Simulation summary

With DFT-r2SCAN, we obtain for tetragonal Ag2Ge2Nd in I4/mmm a ρλ along the worst axis of 24.4 ×10⁻¹⁶ Ω m².

With DFT-r2SCAN, we obtain for orthorhombic MgTiZr in Cmcm a ρλ along the worst axis of 59.4 ×10⁻¹⁶ Ω m².